Computed values

Tl2At3 (I41/amd, No. 141) | DFT-HSE06 (remark: doubtful: the k-mesh, or the interpolation on it, may be too coarse) | density of states within about 0.2 eV of the Fermi level: 0.099 states/eV per atom
Na2CsNbO4 (I-42m), -2% biaxial strain in the (001) plane | r2SCAN+D3(BJ) | volume: 17.2 Å³/atom
CdZn4Se4Te (Imm2), at 0.5 GPa | MACE-MPA-0+D3(BJ) (machine-learned potential) | lowest optical phonon at the zone centre (negative if imaginary): 22.98 cm⁻¹
intermetallic La2NiZn (Amm2, No. 38), pressure: 1.5 GPa | DFT-PBEsol | lattice constant a: 4.410 Å | lattice constant b: 3.877 Å | lattice constant c: 10.89 Å | density: 7.171 g/cm³ | mean distance to the nearest neighbour: 2.739 Å | shortest distance from Ni to its first shell of neighbours: 2.550 Å
calcium magnesium aluminum nitride (CaMg2Al2N4) (Cm, No. 8) | RPA@r2SCAN | energy of formation: -1.24 eV/atom
VWCN (P3m1, No. 156) | DFT-PBEsol | resistivity times mean free path, ρλ (mean over directions): 32.81 10⁻¹⁶ Ω m² | resistivity times mean free path, ρλ (in the basal plane): 31.46 10⁻¹⁶ Ω m² | resistivity times mean free path, ρλ (along c): 35.88 10⁻¹⁶ Ω m² | Poisson's ratio (Hill average): 0.205 | longitudinal speed of sound in a polycrystal: 7.969 km/s | transverse speed of sound in a polycrystal: 4.852 km/s
AlB2-type ZrB2, ε_biax = +0.5% in the (10-10) plane | DFT-r2SCAN (remark: without LO-TO splitting) | top optical phonon: 775 cm-1
tungsten titanium carbide (W4TiC5) (Amm2, No. 38) | DFT (LDA) | density of states within about 0.2 eV of the Fermi level: 0.540 states/eV per atom
Au6Ag (P4/mmm) | SOGGA | density of states within about 0.2 eV of the Fermi level: 0.254 states/eV per atom
K2GeClBr3 (Immm) | rev-vdW-DF2 | calculated smallest direct gap: 1.283 eV
Ba2SrY (Pmmm) | PET-MAD-S 1.6 (machine-learned potential) | energy of formation: 0.22 eV/atom
beta-InSe, +0.5% uniaxial strain parallel to [11-20] | rVV10 | volume: 31.0 Å³/atom
zirconium oxide (Zr4O) (Pm-3m, No. 221) | DFT-HSE06 | density of states within about 0.2 eV of the Fermi level: 0.564 states/eV per atom
PtPdSi4 (P4/mmm), at 15 GPa | DFT-r2SCAN | lattice constant a: 4.106 Å | lattice constant c: 5.231 Å | density: 7.791 g/cm³ | mean distance to the nearest neighbour: 2.428 Å | shortest distance from Si to its first shell of neighbours: 2.425 Å | longest distance from Si to its first shell of neighbours: 2.904 Å
Cd2HgS2Se (Imm2, No. 44) | DFT-PBEsol (remark: doubtful: two programs disagree under PBEsol) | mean lattice thermal conductivity at 300 K: 2.242 W/(m K) | mean lattice thermal conductivity at 300 K with a single isotope of each element: 2.264 W/(m K)
intermetallic MnV2 (I41/amd, No. 141) | DFT-r2SCAN (remark: doubtful) | net moment: 0.52 μB/atom
sodium thallium oxide (NaTlO2) (R3m, No. 160) | DFT-PBEsol | lowest optical phonon at the zone centre (negative if imaginary): 98.86 cm⁻¹
intermetallic Cr2Ga (I4/mmm, No. 139) | DFT-HSE06 | bulk modulus: 213 GPa
GaBNP (Pmc21) | RPA@r2SCAN | energy of formation: -0.38 eV/atom
Ta5Pt (C2/m), +1.5% biaxial strain in the (100) plane | DFT-r2SCAN | lowest optical phonon at the zone centre (negative if imaginary): 95.16 cm⁻¹
InGaS2Te (Cc, No. 9) | DD-RSH-CAM | calculated band gap: 2.73 eV
copper aluminum silicide (CuAl6Si2) (P-62m, No. 189) | DFT-PBEsol | density of states within about 0.2 eV of the Fermi level: 0.356 states/eV per atom
intermetallic Sr2NiAl (R3m, No. 160) | OFR2 | density of states within about 0.2 eV of the Fermi level: 0.865 states/eV per atom | mean Fermi velocity: 3.720 10⁵ m/s
intermetallic BaPtInSn2 (Imm2, No. 44), ε_biax = -1.6% in the (001) plane | SG4 | volume: 25.8 Å³/atom